crystal, space group, case, method, remark, result
tetragonal Mg₂CdZnO₄ (magnesium cadmium zinc oxide), #121, -, r2SCAN meta-GGA, -, n_o 1.928; refractive index n_c (E ∥ c) 1.902
orthorhombic Y₂SiO₄S, #57, -, r2SCAN meta-GGA, -, frequency of the highest phonon mode 1024 cm^-1; maximum longitudinal phonon frequency at the Gamma point 1017 cm^-1; phonon band center 389 cm^-1; Debye temperature from the mean phonon frequency 746 K; widest gap in the phonon density of states 256 cm^-1; zero-point vibrational energy (ZPVE) 72.3 meV per atom
orthorhombic MgCoSnO₄ (magnesium cobalt tin oxide), #74, 300 K, r2SCAN+U, -, size of cubic forces relative to harmonic forces in per cent for classical thermal motion 16; % of heat-carrying phonon scattering from 4ph processes 4; coherence contribution to lattice thermal conductivity in percent 2
trigonal MgMnTeO₆, #149, -, r2SCAN+U, without LO-TO splitting, highest optical phonon frequency at Γ 701 cm^-1
LiBaAs, P-6m2, electrons, HSE06+SOC, -, thermopower at 900 K for a doping level of 1e+18 cm⁻³ -573 uV/K; thermopower at 900 K for a doping level of 1e+19 cm⁻³ -382 uV/K; thermopower at 900 K for a doping level of 1e+20 cm⁻³ -234 uV/K; thermopower at 900 K for a doping level of 1e+21 cm⁻³ -168 uV/K
rhombohedral MgHfO₃ (magnesium hafnium oxide), #161, hole-type charge carriers, HSE06+SOC, -, thermopower at 900 K for a doping level of 1e+18 cm⁻³ 881 uV/K; thermopower at 900 K for a doping level of 1e+19 cm⁻³ 683 uV/K; thermopower at 900 K for a doping level of 1e+20 cm⁻³ 485 uV/K; thermopower at 900 K for a doping level of 1e+21 cm⁻³ 289 uV/K
orthorhombic ZrGeTeSe₃, #36, -, r2SCAN+rVV10, -, "root-mean-square displacement of zirconium atoms along a at 298 K 0.077 Å; root-mean-square displacement of zirconium atoms along b at 298 K 0.101 Å; u_rms,∥c(Zr, 298 K) 0.086 Å; root-mean-square displacement of germanium atoms along a at 298 K 0.093 Å; root-mean-square displacement of germanium atoms along b at 298 K 0.111 Å; u_rms,∥c(Ge, 298 K) 0.093 Å"
rhombohedral NaLa₆OsI₁₂ (sodium lanthanum osmium iodide), #148, 300 K, r2SCAN+rVV10, -, phonon frequency at 50% of cumulative κ_lat (grain size 100 nm) 19 cm^-1; phonon frequency at 90% of cumulative κ_lat (grain size 100 nm) 88 cm^-1
tetragonal MgHg₂CdSe₄ (magnesium mercury cadmium selenide), #121, electrons as charge carriers, HSE06+SOC, -, thermopower at 900 K for a doping level of 1e+18 cm⁻³ -352 uV/K; thermopower at 900 K for a doping level of 1e+19 cm⁻³ -172 uV/K
Ni3Cr2O8, C2221, -, PBEsol+U, -, maximum longitudinal piezoelectric stress coefficient 0.08 C/m²; maximum longitudinal piezoelectric strain coefficient 0.8 pC/N; largest piezoelectric shear constant d 8.1 pC/N; hydrostatic d coefficient magnitude 0.0 pC/N; maximum longitudinal piezoelectric voltage coefficient 6.3 mV m/N; square of the maximum thickness-mode electromechanical coupling factor 0.0 %
monoclinic Sb₂AsS₂, #12, -, r2SCAN+SOC, "The undoped crystal's own electrons and holes change the coefficient by 10 μV/K or more up to 10¹⁸ per cm³ at 600 K and up to 10¹⁹ at 900 K, and the second set's often at heavier doping and lower temperature too. Those values, of which some even have their sign reversed, hang on the gap, and on giving electrons and holes the same relaxation time. r2SCAN usually makes a gap too narrow. HSE06 gives these bands a gap of 0.59 eV", undoped electrical conductivity over relaxation time along the best-conducting direction at 300 K 0.0038 ×10¹⁸ per Ω m s; undoped electrical conductivity over relaxation time along the best-conducting direction at 600 K 0.27 ×10¹⁸ per Ω m s; undoped electrical conductivity over relaxation time along the best-conducting direction at 900 K 1.4 ×10¹⁸ per Ω m s; second-largest principal value of intrinsic σ/τ at 300 K 0.0012 ×10¹⁸ per Ω m s; second-largest principal value of intrinsic σ/τ at 600 K 0.081 ×10¹⁸ per Ω m s; second-largest principal value of intrinsic σ/τ at 900 K 0.40 ×10¹⁸ per Ω m s
orthorhombic Ba₄FeTaO₈ (barium iron tantalum oxide), #65, -, r2SCAN+U, -, magnetization M 0.00 μ_B/atom
orthorhombic TiGeO₄, #65, -, r2SCAN meta-GGA, -, one-dimensional r.m.s. amplitude of vibration of titanium atoms at 298 K 0.064 Å; one-dimensional r.m.s. amplitude of vibration of germanium atoms at 298 K 0.054 Å; one-dimensional r.m.s. amplitude of vibration of oxygen atoms at 298 K 0.065 Å
monoclinic PtP₂S₆, #5, -, r2SCAN+SOC, "The undoped crystal's own electrons and holes change the coefficient by 10 μV/K or more up to 10¹⁸ per cm³ at 900 K, and the second set's often at heavier doping and lower temperature too. Those values hang on the gap, and on giving electrons and holes the same relaxation time. r2SCAN usually makes a gap too narrow. HSE06 gives these bands a gap of 1.85 eV", intrinsic conductivity normalised by the relaxation time τ at 600 K 5.9e-05 ×10¹⁸ per Ω m s; intrinsic conductivity normalised by the relaxation time τ at 900 K 0.0058 ×10¹⁸ per Ω m s
beta-BaV₂(P₂O₇)₂, -, -, r2SCAN+U, -, "root-mean-square displacement of phosphorus atoms along a at 298 K 0.072 Å; root-mean-square displacement of phosphorus atoms along b at 298 K 0.072 Å; u_rms,∥c(P, 298 K) 0.070 Å; root-mean-square displacement of oxygen atoms along a at 298 K 0.095 Å; root-mean-square displacement of oxygen atoms along b at 298 K 0.095 Å; u_rms,∥c(O, 298 K) 0.092 Å"
pyrite-type RhS₂, -, -, r2SCAN meta-GGA, -, average Rh vibrational frequency ω_av 142 cm^-1; average S vibrational frequency ω_av 265 cm^-1
monoclinic Cu(OH)F, #14, -, r2SCAN+rVV10, without LO-TO splitting, highest optical phonon frequency at Γ 3166 cm^-1
cubic SrPo, #225, electrons as charge carriers, r2SCAN+SOC, -, thermopower at 600 K for a doping level of 1e+18 cm⁻³ -569 uV/K; thermopower at 600 K for a doping level of 1e+19 cm⁻³ -371 uV/K; thermopower at 600 K for a doping level of 1e+20 cm⁻³ -184 uV/K; thermopower at 600 K for a doping level of 1e+21 cm⁻³ -56 uV/K
CaAu2(SO4)4, C2/m, electrons, HSE06+SOC, "The electrons are so heavy that they may hop rather than move in bands, which the calculation assumes", max. power factor/τ (T = 300 K) 2.6 ×10¹⁰ W/(m K² s); max. power factor/τ (T = 600 K) 2.8 ×10¹⁰ W/(m K² s); max. power factor/τ (T = 900 K) 3.4 ×10¹⁰ W/(m K² s)
orthorhombic Cd₄Te₃Se, #25, -, HSE06+SOC, -, undoped Seebeck coefficient at 600 K in the density-of-states scattering model -973 uV/K; undoped Seebeck coefficient at 900 K in the density-of-states scattering model -650 uV/K
orthorhombic Tb₃WB₇ (terbium tungsten boride), #63, -, r2SCAN+SOC, "The undoped crystal's own electrons and holes change the coefficient by 10 μV/K or more up to 10²¹ per cm³ at 300 K, up to 10²¹ at 600 K and up to 10²¹ at 900 K, and the second set's often at heavier doping and lower temperature too. Those values, of which some even have their sign reversed, hang on the overlap, and on giving electrons and holes the same relaxation time. r2SCAN can close a real gap. In the DFT code and without spin-orbit coupling, HSE06 gives these bands no gap", undoped Seebeck coefficient at 300 K in the density-of-states scattering model -6 uV/K; undoped Seebeck coefficient at 600 K in the density-of-states scattering model -4 uV/K; undoped Seebeck coefficient at 900 K in the density-of-states scattering model -6 uV/K
La2CrO6, C2/c, -, r2SCAN meta-GGA, -, optical permittivity ε_opt 4.56; ionic dielectric constant 12.4; index of refraction (n) 2.13; refractive index anisotropy (Δn) 0.030; R (below E_g) 0.131; clamped-ion polarisability 16.6 Å³ per formula unit
tetragonal Na₂CdSnS₄ (sodium cadmium tin sulfide), #82, hole-type charge carriers, HSE06+SOC, -, peak τ-scaled power factor σS²/τ at 300 K under the constraint abs(S) ≥ 100 μV K⁻¹ 4.2 ×10¹⁰ W/(m K² s)
Sb2S3, P-1, holes, HSE06+SOC, -, max. power factor/τ (T = 300 K) 6.6 ×10¹⁰ W/(m K² s); max. power factor/τ (T = 600 K) 14 ×10¹⁰ W/(m K² s); max. power factor/τ (T = 900 K) 19 ×10¹⁰ W/(m K² s)
Cu2CdGeSe2S2, C2, electrons, r2SCAN+SOC, "The undoped crystal's own electrons and holes change the coefficient by 10 μV/K or more up to 10¹⁸ per cm³ at 600 K and up to 10¹⁹ at 900 K, and the second set's often at heavier doping and lower temperature too. Those values hang on the gap, and on giving electrons and holes the same relaxation time. r2SCAN usually makes a gap too narrow. HSE06 gives these bands a gap of 1.18 eV", thermopower at 600 K for a doping level of 1e+18 cm⁻³ -280 uV/K; thermopower at 600 K for a doping level of 1e+19 cm⁻³ -134 uV/K; thermopower at 600 K for a doping level of 1e+20 cm⁻³ -68 uV/K
tetragonal SrSn₃Te₄ (strontium tin telluride), #123, -, r2SCAN+SOC, "The undoped crystal's own electrons and holes change the coefficient by 10 μV/K or more up to 10¹⁸ per cm³ at 600 K and up to 10¹⁹ at 900 K, and the second set's often at heavier doping and lower temperature too. Those values hang on the gap, and on giving electrons and holes the same relaxation time. r2SCAN usually makes a gap too narrow. HSE06 gives these bands a gap of 0.29 eV", undoped electrical conductivity over relaxation time along the a axis at 300 K 0.048 ×10¹⁸ per Ω m s; undoped electrical conductivity over relaxation time along the a axis at 600 K 0.66 ×10¹⁸ per Ω m s; undoped electrical conductivity over relaxation time along the a axis at 900 K 2.7 ×10¹⁸ per Ω m s; intrinsic c-axis conductivity per unit relaxation time (σ_c/τ) at T = 300 K 0.040 ×10¹⁸ per Ω m s; intrinsic c-axis conductivity per unit relaxation time (σ_c/τ) at T = 600 K 0.39 ×10¹⁸ per Ω m s; intrinsic c-axis conductivity per unit relaxation time (σ_c/τ) at T = 900 K 1.2 ×10¹⁸ per Ω m s
tetragonal ZnCoON, #129, -, r2SCAN meta-GGA, -, energy above the convex hull 366 meV per atom; energy of cohesion 3.91 eV/atom; D_calc 5.41 g/cm3
orthorhombic Te₂SO₇, #31, -, r2SCAN meta-GGA, -, electron-phonon contribution to the band gap temperature coefficient at 300 K (fixed lattice) -1.60 meV/K; electron-phonon zero-point renormalization of the band gap (fixed lattice) -593 meV; electron-phonon renormalization of the band gap at 300 K (fixed lattice) -930 meV
orthorhombic Rb₂CoO₃ (rubidium cobalt oxide), #64, -, r2SCAN+U and HSE06, -, static dielectric constant κ 8.0
cubic perovskite RbHgF₃, #221, electrons as charge carriers, HSE06+SOC, -, thermopower at 300 K for a doping level of 1e+18 cm⁻³ -369 uV/K; thermopower at 300 K for a doping level of 1e+19 cm⁻³ -182 uV/K; thermopower at 300 K for a doping level of 1e+20 cm⁻³ -53 uV/K
orthorhombic MgNiSnO₄ (magnesium nickel tin oxide), #74, -, r2SCAN+U, -, average Mg vibrational frequency ω_av 335 cm^-1; average Ni vibrational frequency ω_av 229 cm^-1; average Sn vibrational frequency ω_av 215 cm^-1; average O vibrational frequency ω_av 457 cm^-1
CuInGeS4, I-4, -, r2SCAN meta-GGA, -, n_o 2.575; refractive index n_c (E ∥ c) 2.594